Simulation summary

Calculations on a La2NSeF(010) slab (space group C2/m, #12) (8.1 Å film) with vdW-DF3-opt1 yield a theoretical E_g^dir of 1.738 eV.
With r2SCAN+rVV10, we obtain for Mn substituting for Ni in Ti4NiC2 (space group Cmcm) (1 in 6) a substitution energy E_sub of 1.37 eV.
Calculations on an Ir-for-Co substitution (IrCo) in CaF2-type cobalt disilicide (1 in 8) with HSE06 yield a substitution energy E_sub of -0.64 eV.
Calculations on a Ga2Ni2Ca(100) slab (space group I4/mmm, #139) (8.1 Å film) with MACE-MPA-0 (machine-learned potential) yield an E_surf of 0.98 J/m^2.
Calculations on a CuCo3Nb2(010) slab (space group Ama2, #40) (8.2 Å film) with HSE06 (remark: doubtful: it includes the strain energy of another functional's geometry) yield an E_surf of 2.27 J/m^2.
With HSE06, we obtain for a neutral Ge vacancy defect (VGe) (10-fold site) in Ni6LaGe4 (space group P-6m2, #187) (33-atom cell, from the pure elements) (remark: doubtful: it includes the strain energy of another functional's geometry) a defect formation energy of 2.06 eV.
Calculations on the (110) surface of TaMo8 (space group I4/mmm) (20.0 Å film) with r2SCAN+SOC yield a theoretical E_gap of 0.00 eV.
With r2SCAN, we obtain for a neutral Zr interstitial in Zr6FeSn2 (space group P-62m) (27-atom cell) a maximum change in position of a host atom of 0.622 angstrom.